Calculated properties

1. W2Mo(001) surface (space group I4/mmm), 4.7 Å slab: DFT-PBEsol density of states N(E) averaged over approximately EF ± 0.2 eV 2.025 states/eV per atom